An O atom (bonded to 1 In, 1 Ga and 1 Zn; 2.46 Å from the defect) at an O vacancy holding two H (charge +2; as one H on metal and a hydroxyl; the missing O was bonded to 2 In, 1 Ga and 1 Zn; nearest metals Ga at 1.9 Å, In at 2.2 Å, In at 2.6 Å, Zn at 2.6 Å and Zn at 3.5 Å) in amorphous InGaZnO4 of low density (4.75 g/cm³) was studied in LAK on r2SCAN geometries (remark: such values missed their lab check; a learned potential made the glass), where its quadrupole coupling C_Q of ¹⁷O equals 5.23 MHz.
An O atom (bonded to 3 In and 1 Ga; 4.00 Å from the defect) at an O vacancy holding two H (charge +2; as one H on metal and a hydroxyl; the missing O was bonded to 3 In and 1 Zn; nearest metals In at 2.0 Å, Zn at 2.1 Å, In at 2.3 Å, In at 2.7 Å and Ga at 3.1 Å) in amorphous In-Ga-Zn-O (In:Ga:Zn = 4:2:3) was studied in r²SCAN (remark: not checked against measurements; a learned potential made the glass; without the cell's charged background, about 0.2 eV higher per unit of positive charge; with the core hole its sign may differ), where its initial-state O 1s binding-energy shift (relative to its element's mean in the defect-free film) equals 0.34 eV and its initial-state O 1s binding-energy shift (relative to the same atom without the defect) equals 0.49 eV.
Within B3LYP-D4/C-PCM, the first transition state in the aqueous cleavage of the Si-C bond of Si(CH2SiH3)2(OH)-CH2SiH3 (a cluster model of SiC or SiCO) by acid hydrolysis with H3O⁺ (3 further explicit waters, etchant at 1 mol/L, dissociative path; at this point: H transfer) is found to have a Si-C distance (bond to the leaving group) of 1.969 Å and a magnitude of the imaginary frequency of 1244 cm-1.
ThCr2Si2-type SrCo<sub>2</sub>Si<sub>2</sub> in I4/mmm, no. 139 (relaxed using the r2SCAN functional) was studied in HSE06, where its mean Fermi velocity equals 7.41 ×10⁵ m/s.
the aqueous cleavage of the Si-Si bond of SiH3-SiH3 (a cluster model of silicon) by HF2⁻ with NH4⁺ (3 additional explicit water molecules, 1 M preassociated etchant, direct pathway without an adduct, not the lowest pathway found) was studied in ωB97M-V/SMD//B3LYP-D4 (remark: this method missed its lab check), where its Gibbs energy barrier at 25 °C (largest rise from the reactants or any minimum reached first) equals 105.8 kJ/mol.
t-phase ZrO<sub>2</sub> (P42/nmc) with 6.25% Al (cation-site basis) and 1.56% compensating O vacancies (O-site basis) (ε<sub>xx</sub> = ε<sub>yy</sub> = +1% referred to the polar phase's (111) plane, this phase's own lowest-energy orientation, one SQS realization, Zr<sub>30</sub>Al<sub>2</sub>O<sub>63</sub>) was studied in r2SCAN+rVV10 (remark: not checked against measurements), where its mean optical permittivity equals 4.96.
CH<sub>2</sub>OH(ads) on Mo(110) precovered with cyclopentadienyl (Cp) groups at 2.3 per nm² (slab cell with a surface area of 1.75 nm²) was studied in r2SCAN+rVV10//rev-vdW-DF2 (remark: the same calculation in rev-vdW-DF2 missed its lab check on clean surfaces), where its formation energy (against CH4(g), H2O(g) and H2(g)) equals 0.63 eV.
Within HSE06 on r2SCAN geometries (VASP), boron on a silicon site at a coherent twin boundary (CTB) on (111) in Si in Fd-3m, no. 227 (defect charge of -1) (remark: not checked against measurements) is found to have a segregation energy (on the site nearest the fault plane, negative if bound) of 0.044 eV and a segregation energy (on the lowest site near the fault, negative if bound) of -0.003 eV.
A complex of O at an interstitial site and a P substitutional in Ge-I (at the measured lattice, charge +1, atom: O with 1 P at 1.57 Å and 1 Ge at 1.84 Å, part of the defect) was studied in PBEsol ΔSCF on r2SCAN geometries (remark: such values missed their lab check; one k-point can split like atoms by about 0.3 eV), where its core-level O 1s binding-energy shift (relative to interstitial O at charge 0) equals 1.52 eV.
Within HSE06, interstitial Mg in ZrO2 in P42/nmc (with the pure elements as reservoirs) (remark: a lower state may be missing; not checked against measurements) is found to have a formation energy with Fermi level in mid gap of -0.59 eV, a most stable charge with Fermi level in mid gap of 2 e, a formation energy with Fermi level at valence band top (charge +2) of -6.33 eV and a formation energy with Fermi level at valence band top (charge +1) of -1.06 eV.
Within LAK on r2SCAN geometries, an O atom (bonded to 2 In and 2 Zn; 3.66 Å from the defect) at an O vacancy holding one H (charge +1; as H on metal; the missing O was bonded to 1 In and 3 Zn; nearest metals Zn at 1.6 Å, Zn at 2.3 Å, In at 2.3 Å, Zn at 2.9 Å and Zn at 3.6 Å) in indium zinc oxide (amorphous, 1 In per 2 Zn) (remark: such values missed their lab check; a learned potential made the glass; includes a lasting rearrangement of the glass) is found to have a quadrupole coupling C_Q of ¹⁷O of -2.49 MHz.
Within r2SCAN ΔSCF on HSE06 geometries, a C atom (bonded to 1 F at 1.43 Å and 3 Si at 1.89 to 1.91 Å; bonded to the added F; 0.7 Å into the 4H-SiC from the interface at the C face (000-1) of 4H-SiC) at a C dangling bond (backed by three Si) with added F (charge 0; at the interface at the C face (000-1) of 4H-SiC) in a stack of SiO<sub>2</sub>/4H-SiC stack with (0001) and (000-1) interfaces (model 3) (remark: atoms' shifts narrowly missed their lab check; one small model of the interface) is found to have a core-level C 1s binding-energy shift (relative to the mean line inside the 4H-SiC without the defect) of 2.16 eV.
Within r²SCAN, Rh in Fm-3m, no. 225 (remark: not checked against measurements) is found to have a bulk ballistic conductance per area at 300 K (along [110]) of 2.31 ×10¹⁵ S/m².
Within scalar-relativistic MP2, the B–Ti pair (neutral atoms, isolated) (lowest state found, referenced to the free atoms) (remark: not checked against measurements) is found to have an interaction energy (0.35 Å apart) of 724.2 eV, an interaction energy (0.4 Å apart) of 519.2 eV, an interaction energy (0.45 Å apart) of 385.2 eV, an interaction energy (0.5 Å apart) of 292.9 eV, an interaction energy (0.6 Å apart) of 172.8 eV and an interaction energy (0.7 Å apart) of 99.64 eV.
the gas-phase dissociative ionization e⁻ + YOCl → YCl⁺ + O + 2 e⁻ was studied in r2SCAN-D4//ωB97X-D3(BJ) (remark: not checked against measurements), where its thermochemical threshold energy at 0 K equals 13.32 eV.
A free-standing 2.4 nm thick (110) film of CoAl in Pm-3m (12 atomic layers, 300 K, current along [1-10]) was studied in r2SCAN on rescaled PBEsol geometries (remark: not checked against measurements), where its ballistic conductance per width equals 10.3 G₀/nm, its ballistic conductance per cross-sectional area equals 0.332 ×10¹⁵ S/m², its ratio to the bulk's ballistic conductance per area equals 0.876 and its ratio to the bulk's conductivity (at the same constant relaxation time) equals 0.695.
Within HSE06, substitutional Na on the Al site in zinc-blende AlP is found to have a transition level above valence band (+1/0) of 0.22 eV, a transition level below conduction band (+1/0) of 2.06 eV, a transition level above valence band (0/-1) of 0.92 eV, a transition level below conduction band (0/-1) of 1.37 eV, a transition level above valence band (-1/-2) of 1.17 eV and a transition level below conduction band (-1/-2) of 1.12 eV.
Within HSE06+rVV10 on r2SCAN+rVV10 geometries, one Rh atom on a free-standing trigonal-prismatic (1H) WS<sub>2</sub> monolayer missing two adjacent S atoms from its upper face (remark: not checked against measurements) is found to have a barrier to pass through the sheet from where it lands (from above) of 3.95 eV and a barrier to pass through the sheet from where it lands (from below) of 1.88 eV.
Within r2SCAN-D4/SMD//B3LYP-D4, the aqueous cleavage of the Sc-N bond of Sc(OH)2(H2O)-NHSc(OH)2(H2O) (a cluster model of ScN) by water (3 further explicit waters, in pure water, hydrolysis) (remark: this method missed its lab check; includes the metal's uptake of water; the metal may hold too few waters; forms with a further bridge, which can be much lower, were left out) is found to have a Gibbs energy of the reactant complex relative to the separated reactants (25 °C) of -68.8 kJ/mol, a Gibbs energy of the transition state relative to the separated reactants (Sc-N breaks and H transfer, 25 °C) of -24.7 kJ/mol and a Gibbs energy of the product complex relative to the separated reactants (25 °C) of -115.2 kJ/mol.
Within PBE0-D3(BJ)//ωB97X-D3(BJ), the gas-phase dissociative ionization e⁻ + n-C3F7I → CF3CFCF2I⁺ (rearranged) + F + 2 e⁻ (parent molecule: heptafluoro-1-iodopropane) is found to have a thermochemical threshold energy at 0 K of 13.04 eV.
Within optB88-vdW//rev-vdW-DF2, cyclo-CH<sub>2</sub>CH<sub>2</sub>CH<sub>2</sub>CHCHCH adsorbed on Ni(111) (remark: the same calculation in rev-vdW-DF2 missed its lab check) is found to have a formation energy (against CH4(g) and H2(g)) of 4.32 eV.
The Frank partial of interstitial type in ZnS in F-43m (Burgers vector 1/3⟨111⟩, line along ⟨110⟩, fault plane (111), lowest core structure found, dipole array with cores 19 Å apart) was studied in HSE06 on r2SCAN geometries (remark: not checked against measurements), where its line energy (core, elastic and stacking fault parts, mean of the S and Zn cores) equals 1.041 eV/Å.
the reaction SiH* → H* + Si* on Si-terminated Mo3Si(110) was studied in rev-vdW-DF2 (remark: not checked against measurements), where its reaction energy (each species adsorbed separately) equals 0.02 eV.
CHCHCCH<sub>2</sub>O* → CHCHCCHO* + H* on Ru(10-15) was studied in rev-vdW-DF2 (remark: this method missed its lab check), where its activation barrier from the adsorbed reactant equals 0.60 eV.